Relaxed structures from a DFT study of C on O's site next to La on Zr's site in ZrO2 (P21/c); on the O site with 4 Zr at a mean 2.21 Å

They can include metastable forms, forms that only their symmetry keeps from distorting, and reference structures, such as a clean host or a free molecule. Many lattices were held, and may come from another functional. Learned potentials proposed many of the starting structures, and made any amorphous part.

A supercell with the defect (1 C, 1 La, 95 O and 47 Zr atoms, net moment 1 μB), relaxed in HSE06:
144
Lattice="-4.2917 -10.4497 -5.2508 4.2917 -10.4497 5.2508 -11.1685 5.2249 5.2802" pbc="T T T"
La -3.425 -10.39 -3.865
O -5.062 -9.063 -2.69
O -4.474 -6.552 -2.519
O -4.632 -11.94 -2.389
O -2.594 -14.756 -1.844
O -7.812 -9.573 -1.809
O -2.603 -4.26 -1.837
O -2.578 -9.532 -1.743
Zr -6.081 -10.66 -1.481
Zr -6.079 -5.484 -1.536
Zr -8.977 -8.061 -1.091
Zr -3.818 -8.089 -1.115
Zr -3.804 -13.319 -1.033
O -2.138 -17.351 -0.791
O -7.267 -12.154 -0.751
O -7.268 -6.964 -0.79
O -2.126 -6.909 -0.774
O -2.13 -12.16 -0.742
O -12.554 -6.836 -0.701
O -0.269 -19.456 -0.302
O -5.424 -3.965 -0.161
C -0.547 -1.412 -0.172
O -5.383 -14.423 -0.077
O -0.227 -14.374 -0.123
O -10.543 -9.186 -0.119
O -5.389 -9.191 -0.085
O -0.216 -9.165 -0.106
O -10.536 -3.956 -0.095
O -0.249 -4.027 -0.083
O -10.116 -6.504 0.126
O -4.949 -6.503 0.115
O -4.93 -11.721 0.182
O -3.16 -3.551 0.74
O -3.043 -13.979 0.841
O -8.217 -8.722 0.809
O -3.074 -8.713 0.825
O -8.211 -3.494 0.819
O -13.318 -3.363 0.753
Zr -1.321 -18.062 1.087
Zr -6.485 -12.834 1.131
Zr -1.336 -12.84 1.105
Zr -11.622 -7.646 1.129
Zr -6.5 -7.626 1.108
Zr -1.357 -7.615 1.109
Zr -11.639 -2.37 1.119
Zr -6.503 -2.391 1.105
Zr -1.5 -2.584 1.353
Zr 0.922 -15.438 1.516
Zr -9.388 -10.229 1.544
Zr -4.237 -10.229 1.544
Zr 0.867 -10.209 1.491
Zr -4.289 -5.058 1.53
Zr 0.918 -5.026 1.519
Zr -4.241 0.221 1.535
Zr -4.264 -15.468 1.563
Zr -9.41 -5.011 1.556
O -2.55 -16.59 1.842
O -7.683 -11.34 1.848
O -7.668 -6.098 1.819
O -7.684 -0.879 1.833
O -2.516 -11.338 1.851
O -2.55 -6.125 1.857
O -2.608 -0.955 1.885
O -12.686 -6.223 1.98
O -5.824 -14.332 2.54
O -0.665 -14.336 2.517
O -10.961 -9.104 2.525
O -5.806 -9.098 2.523
O -0.697 -9.118 2.504
O -10.958 -3.87 2.54
O -5.8 -3.892 2.484
O -5.823 1.341 2.51
O -0.646 -4.006 2.576
O -10.507 -11.753 2.748
O -5.351 -6.572 2.747
O -5.373 -1.351 2.745
O -5.374 -17.022 2.773
O -5.349 -11.791 2.778
O -0.172 -11.807 2.757
O -10.391 -6.562 2.793
O -0.216 -6.594 2.76
O -10.505 -1.321 2.788
O -8.635 -14.751 3.413
O -3.498 -14.802 3.444
O -8.62 -9.537 3.421
O 1.613 -9.546 3.388
O -8.623 -4.316 3.434
O -3.437 -4.283 3.381
O -8.628 0.92 3.432
O -3.487 -9.569 3.454
Zr -1.765 -10.668 3.735
Zr -6.893 -10.64 3.737
Zr -6.924 -5.435 3.724
Zr -6.911 -0.216 3.722
Zr -6.949 -15.886 3.758
Zr -12.072 -10.654 3.759
Zr -12.069 -5.451 3.78
Zr -1.774 -5.472 3.755
Zr -12.087 -0.231 3.768
Zr 0.395 -13.339 4.134
Zr -4.662 -2.829 4.141
Zr -9.865 2.36 4.143
Zr -4.677 -13.287 4.176
Zr -9.769 -13.203 4.15
Zr -9.807 -8.051 4.165
Zr -4.679 -8.059 4.165
Zr 0.463 -8.047 4.168
Zr -9.836 -2.828 4.171
O -2.946 -12.182 4.462
O 2.513 -12.168 4.514
O -8.074 -12.095 4.461
O -8.084 -6.948 4.46
O -2.984 -6.94 4.482
O -8.122 -1.694 4.456
O -1.099 -9.185 5.142
O -6.218 -3.945 5.092
O -6.242 -9.165 5.156
O -10.936 -11.657 5.385
O -5.758 -11.703 5.395
O -0.6 -11.733 5.364
O -10.952 -6.484 5.4
O -5.766 -6.483 5.351
O -0.647 -6.509 5.395
O -10.933 -1.301 5.413
O -5.776 -1.259 5.366
O 1.25 -8.75 6.04
O -3.882 -3.523 6.024
O -9.053 -8.717 6.063
O -3.921 -8.727 6.065
O -9.044 -3.504 6.06
O -9.111 1.745 6.05
Zr -7.347 -2.35 6.319
Zr -7.341 -7.598 6.356
Zr -2.205 -7.632 6.371
Zr -5.061 -5.01 6.738
Zr -5.114 -10.225 6.793
O -8.575 -6.098 7.033
O -8.535 -11.302 7.115
O -3.385 -6.131 7.115
O -8.539 -0.886 7.097
O -6.606 -3.825 7.66
O -6.678 -9.09 7.785
O -6.187 -6.537 7.937
Zr -7.734 -5.204 8.754
